Computed values

crystal & case & method & remark & mean initial-state Ga 2p binding energy shift of 2 atoms at 2.9 Å from the defect centre, relative to the pristine crystal [eV] & initial-state Ga 2p BE shift vs. pristine bulk (one atom, 3.6 Å from defect center) [eV] & mean initial-state Ga 2p binding energy shift of 2 atoms at 4.0 Å from the defect centre, relative to the pristine crystal [eV] & mean initial-state Ga 2p binding energy shift of 3 atoms at 4.8 Å from the defect centre, relative to the pristine crystal [eV] \\
\hline
ZB GaAs & V_As–Be_Ga center, q = 0 & DFT-r2SCAN & such values missed their lab check, which had only other elements; one k-point can split like atoms by about 0.3 eV & 0.42 & 0.66 & -0.05 & -0.04 \\